Simulation summary

At the a mean-field microkinetic model on r2SCAN+rVV10//rev-vdW-DF2 (worse than guessing on published processes) level, AB-type thermal ALD of Ru on Ru(0001) (A = Ru(C6H6)(chd), B = H2O) (doses: 10 Pa for 2 s then 100 Pa for 10 s, with 5 s purges, chd: 1,3-cyclohexadiene) (remark: this model missed its lab check; the model has no sink for the precursor's carbon, so any that stays limits growth; no growth of Ru, with solid C favoured; that may be false, as this functional puts deposition too far uphill; a gap in growth may be false, as a full layer can jam in the model) shows a net Ru atom uptake per ALD cycle at 200 °C of 0.00 atoms/nm².
According to a mean-field microkinetic model on rev-vdW-DF2 (worse than guessing on published processes), the RuF5/Si3H8 thermal ALD process for RuSi on Ru/Si-terminated RuSi(110) (CsCl structure) (doses: 10 Pa for 2 s then 100 Pa for 10 s, with 5 s purges) (remark: this model missed its lab check; saturation is unsure, as dense layers rebuild the surface; self-limited growth, off the film's composition; the amount may depend on the film's assumed reach; the outcome rests on a by-product's vapour pressure, which is very unsure) has a net Ru atom uptake per ALD cycle at 100 °C of 5.3 atoms/nm² and a net Si atom uptake per ALD cycle at 100 °C of 7.7 atoms/nm².